Computed values

Compound & Symmetry & Functional & Mean nearest-neighbour distance of I [Å] \\
\hline
RbNbI5Cl & P1 & DFT-PBEsol & 2.749 \\